Simulation summary

Compound & Space group & System & Functional & Remark & Result \\
\hline
CoMg2In2 & P4/mmm & - & DFT (PBEsol) & - & theoretical band gap Eg 0.00 eV \\
Sn2PtS6 & R-3 & free-standing 2D crystal, 1 layer thick & sX-LDA & - & theoretical minimum direct energy gap 2.664 eV \\
ZrB12(001) slab & Fm-3m & film thickness 7.4 Å & optB88-vdW & doubtful: it includes the strain energy of another functional's geometry & surface energy σ 4.06 J m⁻² \\
Cs2ZrCl4Br2(110) slab & C2/m & film thickness 12.7 Å & r2SCAN meta-GGA & - & E_vac − E_VBM 6.27 eV \\
cubic Li2S(110) slab & - & film thickness 4.0 Å & vdW-DF & - & E_vac − E_VBM 5.23 eV \\
Sc6Sn2O & P-3m1 & neutral H interstitial, 27-atom cell, from the pure elements & r²SCAN-L & doubtful: it includes the strain energy of another functional's geometry & formation energy E_f -0.70 eV \\
SrLaAgSe3 & C2/m & Hf-on-La substitution, 1 of 6 replaced & r2SCAN meta-GGA & - & a 18.52 Å; b-axis lattice constant 4.207 Å; cell parameter along the c axis 8.700 Å; average distance from the dopant site to its 6 nearest neighbors 2.739 Å; ΔV/V (per-atom volumes) -2.796 % \\
Sc2Ir & Fd-3m & Hf substituting for Sc (6-fold site), 1 in 16 & HSE06 hybrid DFT & - & ΔE_sub -0.28 eV \\